Simulation summary

We ran r2SCAN+rVV10 on Mg and Si co-doped wurtzite AlN (8.33% and 8.33% of cation sites, respectively) ((0001) film, εxx = εyy = +1%, single SQS cell (Al40Mg4Si4N48)) and found that its average bond distance of Si to its bonded neighbors is 1.786 angstrom.